Computed values

## CaMg<sub>14</sub>Nb (No. 187), neutral Ca self-interstitial (Ca<sub>i</sub>), 48-atom cell, from the pure elements
DFT (PBEsol) results
E<sub>f</sub>: 1.21 eV

## Ti<sub>3</sub>NbCN<sub>3</sub> (No. 160), neutral Ti-on-Nb antisite (Ti<sub>Nb</sub>), 32-atom cell, from the pure elements
PET-OMAD-S (machine-learned potential) results
E<sub>f</sub>: -1.11 eV